Calculated properties

Calculations on PF₃* → PF₂* + F* on Al/Rh-terminated RhAl(110) with rev-vdW-DF2 yield a d(P–F) at the transition state for the bond being cleaved of 2.62 Å, a ν‡ (magnitude of the imaginary frequency, fixed slab) of 116 cm⁻¹, a Bader charge on the adsorbate in the transition state (net) of -0.68 e and a ZPE difference between transition state and initial state of -0.06 eV.